TaCu$_2$Li$_3$O$_6$ in C2/c; r²SCAN; maximum local moment m$_{max}$ 0.57 Bohr magnetons; magnetic polarization J 0.00 T; energy of the lowest non-ferromagnetic order relative to the ferromagnetic state -107 meV per magnetic atom
BiTh in Pm$\bar{3}$m; r²SCAN+rVV10; maximum local moment m$_{max}$ 0.38 Bohr magnetons; magnetic polarization J 0.14 T; unsigned degree of spin polarisation at E$_F$ 8 %; energy of the lowest non-ferromagnetic order relative to the ferromagnetic state 27 meV per magnetic atom
CaAs in Fm$\bar{3}$m; r²SCAN (remark: the magnetic order is undecided); maximum local moment m$_{max}$ 0.29 Bohr magnetons; magnetic polarization J 0.10 T; unsigned degree of spin polarisation at E$_F$ 51 %; energy of the lowest non-ferromagnetic order relative to the ferromagnetic state -0.3 meV per magnetic atom
PtK$_2$ in I4/mcm; r²SCAN; maximum local moment m$_{max}$ 0.07 Bohr magnetons; magnetic polarization J 0.03 T; unsigned degree of spin polarisation at E$_F$ 19 %; energy of the lowest non-ferromagnetic order relative to the ferromagnetic state 4.9 meV per magnetic atom
SnAlIrSc$_6$ in P$\bar{6}$; r²SCAN; maximum local moment m$_{max}$ 0.27 Bohr magnetons; magnetic polarization J 0.14 T; unsigned degree of spin polarisation at E$_F$ 36 %; energy of the lowest non-ferromagnetic order relative to the ferromagnetic state 5.3 meV per magnetic atom
SnNi$_6$Se$_2$ in I4mm; r²SCAN (remark: the magnetic order is undecided); maximum local moment m$_{max}$ 0.18 Bohr magnetons; magnetic polarization J 0.01 T; unsigned degree of spin polarisation at E$_F$ 22 %; energy of the lowest non-ferromagnetic order relative to the ferromagnetic state 0.0 meV per magnetic atom
Ga$_5$IrU in P4/mmm; PBEsol; maximum local moment m$_{max}$ 1.63 Bohr magnetons; magnetic polarization J 0.00 T; unsigned degree of spin polarisation at E$_F$ 0.0 %; energy of the lowest non-ferromagnetic order relative to the ferromagnetic state -75 meV per magnetic atom
Ru$_2$Y$_2$I in P6$_3$/mmc; r²SCAN+rVV10 (remark: the magnetic order is undecided); maximum local moment m$_{max}$ 0.43 Bohr magnetons; magnetic polarization J 0.09 T; unsigned degree of spin polarisation at E$_F$ 5 %; energy of the lowest non-ferromagnetic order relative to the ferromagnetic state 0.0 meV per magnetic atom
EuTe$_2$ in I4/mcm; r²SCAN+rVV10 (remark: the magnetic order is undecided); maximum local moment m$_{max}$ 6.86 Bohr magnetons; magnetic polarization J 0.00 T; unsigned degree of spin polarisation at E$_F$ 0.0 %; energy of the lowest non-ferromagnetic order relative to the ferromagnetic state -3 meV per magnetic atom
Sc2RhBr2 in I4/mmm; r²SCAN+rVV10 (remark: the magnetic order is undecided); maximum local moment m$_{max}$ 0.07 Bohr magnetons; magnetic polarization J 0.02 T; unsigned degree of spin polarisation at E$_F$ 12 %; energy of the lowest non-ferromagnetic order relative to the ferromagnetic state 0.6 meV per magnetic atom
BiHgLi$_6$ in P$\bar{6}$m2; r²SCAN+rVV10; maximum local moment m$_{max}$ 0.06 Bohr magnetons; magnetic polarization J 0.06 T; unsigned degree of spin polarisation at E$_F$ 10 %
ilmenite-type MnZnO$_3$; r²SCAN+U; maximum local moment m$_{max}$ 2.65 Bohr magnetons; magnetic polarization J 0.72 T; energy of the lowest non-ferromagnetic order relative to the ferromagnetic state 5 meV per magnetic atom
Pd$_4$MnLu$_3$ in Im$\bar{3}$m; r²SCAN; maximum local moment m$_{max}$ 4.28 Bohr magnetons; magnetic polarization J 0.00 T; unsigned degree of spin polarisation at E$_F$ 0.0 %; energy of the lowest non-ferromagnetic order relative to the ferromagnetic state -114.8 meV per magnetic atom
Fe$_3$TlTe$_3$ in P6$_3$/m; r²SCAN+rVV10; maximum local moment m$_{max}$ 2.25 Bohr magnetons; magnetic polarization J 0.41 T
Co$_2$MgLuB$_8$ in Amm2; r²SCAN (remark: the magnetic order is undecided); maximum local moment m$_{max}$ 0.36 Bohr magnetons; magnetic polarization J 0.09 T; unsigned degree of spin polarisation at E$_F$ 16 %; energy of the lowest non-ferromagnetic order relative to the ferromagnetic state 0.0 meV per magnetic atom
Ir$_4$La$_3$Ge$_4$ in I$\bar{4}$3m; r²SCAN; maximum local moment m$_{max}$ 0.09 Bohr magnetons; magnetic polarization J 0.05 T; unsigned degree of spin polarisation at E$_F$ 72 %; energy of the lowest non-ferromagnetic order relative to the ferromagnetic state 4 meV per magnetic atom